Calculated properties

NaReO3 (Fd-3m), non-spin-polarized by r2SCAN meta-GGA → ΔH_f -1.7 eV/atom
ThCo2 (P6/mmm) by r2SCAN meta-GGA → ΔH_f -0.1 eV/atom
GdPd4In3 (Im-3m) by r2SCAN meta-GGA → ΔH_f -0.6 eV/atom
Co4S15 (Pm) by r²SCAN+rVV10 → ΔH_f -0.3 eV/atom
Cs2CrZrN4 (I-4) by DFT (PBE) → ΔH_f -0.7 eV/atom
FeIr3Ga2 (P-3m1) by DFT (PBE) → ΔH_f -0.3 eV/atom
TbNbO4 (Cmcm) by r2SCAN meta-GGA → ΔH_f -3.3 eV/atom
CoRh2O4 (Fd-3m) by r²SCAN+U → ΔH_f -1.1 eV/atom
SrAu2Cd2 (I4/mmm) by r2SCAN meta-GGA → ΔH_f -0.6 eV/atom
Hf2Ga2Sn (Fdd2) by r2SCAN meta-GGA → ΔH_f -0.4 eV/atom
CsCa3I6 (P-1) by r²SCAN+rVV10 → ΔH_f -1.7 eV/atom
PdSnF6 (Fm-3m) by r2SCAN meta-GGA → ΔH_f -2.2 eV/atom
NaMnZnAs2 (I-4m2) by r2SCAN meta-GGA → ΔH_f -0.4 eV/atom
CsNpO4 (Cmcm), non-spin-polarized by DFT (PBE) → ΔH_f -2.5 eV/atom
La2CrMoO6 (P2_1/c) by r2SCAN meta-GGA → ΔH_f -3.0 eV/atom
BeB2 (F-43m) by DFT (PBE) → ΔH_f 0.0 eV/atom [experiment: BeB2 (phase not stated): formation enthalpy -15.5 kcal/mol (298 K)]
NaMgAlF6 (I-4) by r2SCAN meta-GGA → ΔH_f -3.7 eV/atom
RbPdPS4 (I4/mcm) by DFT (PBE) → ΔH_f -0.7 eV/atom
Lu3O2NSe (R3m) by r2SCAN meta-GGA → ΔH_f -2.9 eV/atom
CuVF8 (P-1) by r²SCAN+U → ΔH_f -2.3 eV/atom
La2CrReN6 (Fm-3m), non-spin-polarized by r2SCAN meta-GGA → ΔH_f -0.8 eV/atom
VBeGe (Pnma) by DFT (PBE) → ΔH_f -0.1 eV/atom
Au2Sb3 (R-3m) by r²SCAN+rVV10 → ΔH_f 0.0 eV/atom
ZrMn2Si2 (I4/mmm) by r2SCAN meta-GGA → ΔH_f -0.6 eV/atom
KNiCoS2 (I-4m2) by r2SCAN meta-GGA → ΔH_f -0.8 eV/atom
Cs2NaTcBr6 (Fm-3m) by r²SCAN+rVV10 → ΔH_f -1.4 eV/atom
HBO (R-3c) by DFT (PBE) → ΔH_f -1.3 eV/atom [experiment: B3O3H3 (boroxin): formation enthalpy -1262 kJ/mol (298 K)]
CsSn2IrS6 (C2/m) by DFT (PBE) → ΔH_f -0.7 eV/atom
CoFe2O4 (Imma) by r2SCAN meta-GGA → ΔH_f -1.5 eV/atom [experiment: CoFe2O4 (Fd-3m): formation enthalpy -1087.8 kJ/mol]
YScO3 (R-3) by r2SCAN meta-GGA → ΔH_f -3.8 eV/atom
LuBiO3 (R-3) by r²SCANh → ΔH_f -2.5 eV/atom
wolframite InTaO4 by r²SCANh → ΔH_f -2.6 eV/atom